Relaxed structures from a DFT study of SiMe3(NMe2) adsorbed on bare NiO(100)

They can include metastable forms and reference structures, such as a clean host or a free molecule. Learned potentials proposed many of the starting structures, and made any amorphous part.

A slab (C5H15NNi48O48Si), relaxed in r2SCAN+rVV10 with the first 32 atoms held:
118
Lattice="11.7369 0 0 0 11.7369 0 0 0 25" pbc="T T F"
O 1.479 1.464 5
O 4.413 1.464 5
O 7.348 1.464 5
O 10.282 1.464 5
Ni 0.016 2.931 5.016
Ni 2.951 2.931 5.016
Ni 5.885 2.931 5.016
Ni 8.819 2.931 5.016
O 1.479 4.398 5
O 4.413 4.398 5
O 7.348 4.398 5
O 10.282 4.398 5
Ni 0.016 5.865 5.016
Ni 2.951 5.865 5.016
Ni 5.885 5.865 5.016
Ni 8.819 5.865 5.016
O 1.479 7.332 5
O 4.413 7.332 5
O 7.348 7.332 5
O 10.282 7.332 5
Ni 0.016 8.799 5.016
Ni 2.951 8.799 5.016
Ni 5.885 8.799 5.016
Ni 8.819 8.799 5.016
O 1.479 10.266 5
O 4.413 10.266 5
O 7.348 10.266 5
O 10.282 10.266 5
Ni 0.016 11.733 5.016
Ni 2.951 11.733 5.016
Ni 5.885 11.733 5.016
Ni 8.819 11.733 5.016
Ni 1.452 1.474 7.07
Ni 4.397 1.463 7.055
Ni 7.332 1.462 7.056
Ni 10.276 1.47 7.063
O 2.934 2.93 7.064
O 5.865 2.93 7.058
O 8.791 2.93 7.054
O 11.73 2.93 7.089
Ni 1.455 4.388 7.065
Ni 4.397 4.397 7.058
Ni 7.332 4.399 7.057
Ni 10.273 4.391 7.056
O 2.933 5.866 7.056
O 5.865 5.865 7.059
O 8.795 5.869 7.053
O 11.734 5.873 7.055
Ni 1.465 7.332 7.056
Ni 4.399 7.331 7.057
Ni 7.331 7.333 7.057
Ni 10.265 7.332 7.056
O 2.934 8.798 7.057
O 5.865 8.799 7.059
O 8.798 8.799 7.059
O 11.734 8.798 7.058
Ni 1.464 10.266 7.055
Ni 4.398 10.266 7.056
Ni 7.332 10.265 7.057
Ni 10.266 10.267 7.057
O 2.931 11.733 7.055
O 5.866 11.731 7.057
O 8.797 11.731 7.055
O 11.733 11.728 7.063
O 1.462 1.449 9.125
O 10.23 1.445 9.107
O 4.392 1.454 9.113
O 7.315 1.462 9.122
Ni 2.914 2.925 9.105
Ni 5.847 2.93 9.098
Ni 8.781 2.929 9.084
O 1.466 4.419 9.111
O 4.389 4.398 9.12
O 7.313 4.397 9.121
O 10.223 4.426 9.089
Ni 2.916 5.869 9.091
Ni 5.846 5.864 9.099
Ni 8.773 5.871 9.089
Ni 11.716 5.868 9.085
O 1.45 7.334 9.122
O 4.385 7.332 9.122
O 7.315 7.334 9.122
O 10.252 7.336 9.122
Ni 2.914 8.796 9.097
Ni 5.846 8.798 9.1
Ni 8.78 8.799 9.099
Ni 11.714 8.799 9.097
O 1.458 10.257 9.113
O 4.385 10.264 9.121
O 7.316 10.264 9.121
O 10.25 10.259 9.119
Ni 2.917 11.727 9.084
Ni 5.849 11.731 9.097
Ni 8.776 11.728 9.091
Ni 11.72 11.732 9.105
Ni 11.703 2.946 9.288
H 11.257 0.219 11.232
H 2.684 3.373 11.237
H 9.465 3.546 11.29
H 11.104 5.178 11.301
H 1.212 11.431 11.348
H 3.206 1.681 11.358
N 11.517 3.124 11.472
H 9.837 1.831 11.557
H 1.08 4.797 11.565
C 10.113 2.847 11.833
C 0.063 4.525 11.841
C 0.418 0.236 11.866
C 2.664 2.476 11.873
Si 0.905 1.992 12.299
H 3.232 2.738 12.77
H 0.157 11.402 12.761
H 9.933 2.998 12.905
H 11.647 4.701 12.913
C 0.697 2.189 14.153
H 11.426 1.943 14.493
H 0.939 3.195 14.502
H 1.382 1.5 14.655

A slab (C5H15NNi48O48Si), relaxed in r2SCAN+rVV10 with the first 32 atoms held:
118
Lattice="11.7369 0 0 0 11.7369 0 0 0 25" pbc="T T F"
O 1.479 1.464 5
O 4.413 1.464 5
O 7.348 1.464 5
O 10.282 1.464 5
Ni 0.016 2.931 5.016
Ni 2.951 2.931 5.016
Ni 5.885 2.931 5.016
Ni 8.819 2.931 5.016
O 1.479 4.398 5
O 4.413 4.398 5
O 7.348 4.398 5
O 10.282 4.398 5
Ni 0.016 5.865 5.016
Ni 2.951 5.865 5.016
Ni 5.885 5.865 5.016
Ni 8.819 5.865 5.016
O 1.479 7.332 5
O 4.413 7.332 5
O 7.348 7.332 5
O 10.282 7.332 5
Ni 0.016 8.799 5.016
Ni 2.951 8.799 5.016
Ni 5.885 8.799 5.016
Ni 8.819 8.799 5.016
O 1.479 10.266 5
O 4.413 10.266 5
O 7.348 10.266 5
O 10.282 10.266 5
Ni 0.016 11.733 5.016
Ni 2.951 11.733 5.016
Ni 5.885 11.733 5.016
Ni 8.819 11.733 5.016
Ni 1.465 1.464 7.056
Ni 4.399 1.464 7.057
Ni 7.331 1.463 7.057
Ni 10.265 1.464 7.056
O 2.933 2.93 7.056
O 5.865 2.93 7.059
O 8.795 2.926 7.053
O 11.735 2.923 7.055
Ni 1.455 4.407 7.065
Ni 4.397 4.398 7.058
Ni 7.332 4.397 7.057
Ni 10.273 4.405 7.056
O 2.934 5.865 7.063
O 5.865 5.865 7.058
O 8.791 5.866 7.054
O 11.73 5.865 7.089
Ni 1.452 7.322 7.07
Ni 4.397 7.332 7.055
Ni 7.333 7.333 7.057
Ni 10.276 7.325 7.064
O 2.931 8.799 7.055
O 5.866 8.802 7.057
O 8.797 8.801 7.055
O 11.733 8.804 7.063
Ni 1.464 10.266 7.055
Ni 4.398 10.267 7.056
Ni 7.333 10.267 7.057
Ni 10.266 10.266 7.057
O 2.934 11.734 7.057
O 5.865 11.733 7.059
O 8.798 11.734 7.059
O 11.735 11.734 7.058
Ni 2.914 -0.001 9.097
O 1.45 1.461 9.122
O 4.385 1.463 9.121
O 7.315 1.462 9.122
O 10.252 1.459 9.122
Ni 2.917 2.926 9.091
Ni 5.846 2.931 9.099
Ni 8.773 2.924 9.089
Ni 11.716 2.928 9.085
O 1.467 4.376 9.111
O 4.389 4.397 9.12
O 7.313 4.399 9.122
O 10.223 4.369 9.089
Ni 2.914 5.87 9.104
Ni 5.847 5.866 9.098
Ni 8.781 5.867 9.085
O 1.463 7.346 9.125
O 4.392 7.341 9.114
O 7.315 7.333 9.122
O 10.23 7.35 9.108
Ni 2.917 8.805 9.085
Ni 5.849 8.802 9.097
Ni 8.777 8.804 9.091
Ni 11.72 8.8 9.104
O 1.458 10.275 9.113
O 4.385 10.268 9.121
O 7.317 10.268 9.122
O 10.25 10.273 9.119
Ni 5.846 11.734 9.1
Ni 8.78 11.733 9.099
Ni 11.714 11.734 9.097
Ni 11.704 5.849 9.289
H 2.687 5.409 11.235
H 11.264 8.561 11.232
H 11.098 3.607 11.299
H 9.465 5.242 11.296
H 3.207 7.101 11.356
H 1.218 9.088 11.356
N 11.518 5.662 11.474
H 1.077 3.984 11.556
H 9.841 6.957 11.557
C 0.062 4.258 11.837
C 10.115 5.942 11.836
C 2.666 6.304 11.873
C 0.422 8.545 11.871
Si 0.909 6.789 12.301
H 3.237 6.045 12.768
H 0.158 9.115 12.765
H 11.651 4.08 12.91
H 9.936 5.793 12.909
C 0.707 6.589 14.156
H 0.951 5.583 14.503
H 11.437 6.835 14.5
H 1.395 7.277 14.656

A slab (C5H15NNi48O48Si), relaxed in r2SCAN+rVV10 with the first 32 atoms held:
118
Lattice="11.7369 0 0 0 11.7369 0 0 0 25" pbc="T T F"
O 1.479 1.464 5
O 4.413 1.464 5
O 7.348 1.464 5
O 10.282 1.464 5
Ni 0.016 2.931 5.016
Ni 2.951 2.931 5.016
Ni 5.885 2.931 5.016
Ni 8.819 2.931 5.016
O 1.479 4.398 5
O 4.413 4.398 5
O 7.348 4.398 5
O 10.282 4.398 5
Ni 0.016 5.865 5.016
Ni 2.951 5.865 5.016
Ni 5.885 5.865 5.016
Ni 8.819 5.865 5.016
O 1.479 7.332 5
O 4.413 7.332 5
O 7.348 7.332 5
O 10.282 7.332 5
Ni 0.016 8.799 5.016
Ni 2.951 8.799 5.016
Ni 5.885 8.799 5.016
Ni 8.819 8.799 5.016
O 1.479 10.266 5
O 4.413 10.266 5
O 7.348 10.266 5
O 10.282 10.266 5
Ni 0.016 11.733 5.016
Ni 2.951 11.733 5.016
Ni 5.885 11.733 5.016
Ni 8.819 11.733 5.016
Ni 1.455 1.456 7.058
Ni 4.398 1.464 7.056
Ni 7.333 1.463 7.057
Ni 10.274 1.454 7.064
O 2.935 2.933 7.054
O 5.865 2.931 7.059
O 8.798 2.932 7.055
O 11.733 2.938 7.055
Ni 1.464 4.397 7.057
Ni 4.399 4.398 7.057
Ni 7.331 4.397 7.057
Ni 10.265 4.397 7.056
O 2.932 5.864 7.059
O 5.865 5.865 7.059
O 8.796 5.863 7.057
O 11.734 5.863 7.058
Ni 1.463 7.332 7.058
Ni 4.397 7.331 7.057
Ni 7.332 7.331 7.057
Ni 10.265 7.331 7.054
O 2.933 8.797 7.055
O 5.864 8.796 7.057
O 8.799 8.798 7.054
O 11.733 8.793 7.063
Ni 1.453 10.273 7.065
Ni 4.397 10.265 7.056
Ni 7.332 10.265 7.054
Ni 10.277 10.275 7.068
O 2.937 11.732 7.055
O 5.864 11.733 7.058
O 8.793 11.733 7.062
O 11.73 11.733 7.089
O 1.476 1.491 9.092
O 4.387 1.462 9.122
O 7.311 1.464 9.119
O 10.234 1.484 9.11
Ni 2.919 2.937 9.089
Ni 5.846 2.929 9.099
Ni 8.775 2.933 9.092
Ni 11.712 2.932 9.085
O 1.448 4.401 9.122
O 4.385 4.399 9.122
O 7.315 4.397 9.122
O 10.25 4.399 9.122
Ni 2.911 5.864 9.099
Ni 5.845 5.863 9.1
Ni 8.777 5.861 9.097
Ni 11.713 5.863 9.097
O 1.45 7.325 9.119
O 4.383 7.329 9.122
O 7.315 7.329 9.121
O 10.241 7.321 9.111
Ni 2.916 8.792 9.091
Ni 5.843 8.796 9.097
Ni 8.774 8.793 9.084
Ni 11.71 8.797 9.104
O 1.471 10.247 9.109
O 4.386 10.265 9.123
O 7.308 10.256 9.112
O 10.238 10.252 9.123
Ni 2.915 11.731 9.085
Ni 5.847 11.732 9.097
Ni 8.784 11.727 9.105
Ni 0.001 0.01 9.29
H 9.022 0.433 11.233
H 0.445 9.018 11.219
H 2.242 0.602 11.299
H 0.603 2.239 11.308
H 10.49 8.492 11.338
H 8.496 10.479 11.358
N 0.187 0.183 11.475
H 10.626 1.858 11.565
H 1.864 10.624 11.559
C 11.642 1.585 11.844
C 1.591 11.64 11.838
C 11.285 9.033 11.856
C 9.041 11.274 11.872
Si 10.799 10.786 12.296
H 11.548 8.457 12.748
H 8.474 11.538 12.768
H 1.768 0.052 12.91
H 0.052 1.758 12.918
C 11.002 10.971 14.151
H 10.761 0.237 14.508
H 0.27 10.718 14.494
H 10.311 10.28 14.645

A slab (C5H15NNi48O48Si), relaxed in r2SCAN+rVV10 with the first 32 atoms held:
118
Lattice="11.7369 0 0 0 11.7369 0 0 0 25" pbc="T T F"
O 1.479 1.464 5
O 4.413 1.464 5
O 7.348 1.464 5
O 10.282 1.464 5
Ni 0.016 2.931 5.016
Ni 2.951 2.931 5.016
Ni 5.885 2.931 5.016
Ni 8.819 2.931 5.016
O 1.479 4.398 5
O 4.413 4.398 5
O 7.348 4.398 5
O 10.282 4.398 5
Ni 0.016 5.865 5.016
Ni 2.951 5.865 5.016
Ni 5.885 5.865 5.016
Ni 8.819 5.865 5.016
O 1.479 7.332 5
O 4.413 7.332 5
O 7.348 7.332 5
O 10.282 7.332 5
Ni 0.016 8.799 5.016
Ni 2.951 8.799 5.016
Ni 5.885 8.799 5.016
Ni 8.819 8.799 5.016
O 1.479 10.266 5
O 4.413 10.266 5
O 7.348 10.266 5
O 10.282 10.266 5
Ni 0.016 11.733 5.016
Ni 2.951 11.733 5.016
Ni 5.885 11.733 5.016
Ni 8.819 11.733 5.016
Ni 1.464 1.464 7.057
Ni 4.399 1.464 7.057
Ni 7.332 1.464 7.058
Ni 10.265 1.464 7.057
O 2.933 2.928 7.057
O 5.866 2.93 7.058
O 8.798 2.93 7.058
O 11.732 2.928 7.057
Ni 1.463 4.398 7.055
Ni 4.397 4.398 7.059
Ni 7.332 4.397 7.058
Ni 10.267 4.398 7.058
O 2.932 5.865 7.064
O 5.866 5.864 7.058
O 8.797 5.864 7.057
O 11.731 5.864 7.064
Ni 1.463 7.332 7.064
Ni 4.396 7.332 7.059
Ni 7.332 7.332 7.059
Ni 10.268 7.332 7.058
O 2.929 8.8 7.067
O 5.866 8.799 7.058
O 8.797 8.799 7.058
O 11.733 8.8 7.069
Ni 1.463 10.266 7.06
Ni 4.398 10.266 7.057
Ni 7.332 10.266 7.058
Ni 10.266 10.266 7.057
O 2.931 11.735 7.057
O 5.867 11.735 7.058
O 8.797 11.735 7.057
O 11.734 11.736 7.057
Ni 2.913 0.001 9.095
Ni 11.711 0.001 9.094
O 1.448 1.463 9.12
O 4.383 1.464 9.12
O 7.317 1.464 9.12
O 10.25 1.464 9.12
Ni 2.912 2.929 9.097
Ni 5.846 2.93 9.1
Ni 8.778 2.93 9.1
Ni 11.712 2.929 9.097
O 1.448 4.383 9.1
O 4.388 4.392 9.116
O 7.317 4.397 9.12
O 10.246 4.392 9.116
Ni 2.912 5.861 9.118
Ni 5.847 5.863 9.098
Ni 8.779 5.863 9.098
Ni 11.717 5.86 9.117
O 1.45 7.331 9.12
O 4.393 7.328 9.113
O 7.317 7.332 9.121
O 10.241 7.327 9.112
Ni 2.916 8.806 9.12
Ni 5.848 8.801 9.099
Ni 8.78 8.8 9.098
Ni 11.714 8.806 9.125
O 1.45 10.28 9.117
O 4.389 10.274 9.11
O 7.317 10.266 9.12
O 10.244 10.275 9.108
Ni 5.847 11.734 9.099
Ni 8.778 11.734 9.099
H 3.374 8.214 11.144
H 11.316 8.176 11.132
H 2.776 5.542 11.162
H 0.128 5.555 11.188
H 0.163 9.833 11.47
H 2.871 9.863 11.61
C 11.678 8.858 11.915
C 3.033 8.846 11.978
C 0.265 5.715 12.284
C 2.666 5.709 12.26
H 3.561 6.231 12.596
H 11.117 6.24 12.644
N 1.47 6.436 12.59
H 10.835 9.001 12.595
H 0.276 4.712 12.726
H 2.66 4.708 12.706
H 3.874 8.887 12.676
Si 1.469 8.168 12.756
C 1.431 8.673 14.555
H 1.423 9.762 14.659
H 0.539 8.286 15.054
H 2.303 8.293 15.091
